Simulation summary

Ca_Y in Y2RuNi intermetallic (space group P4/mmm) (1 in 16) was studied in r2SCAN+rVV10+SOC, where its density of states within about 0.4 eV of the Fermi energy equals 0.426 states/eV per atom.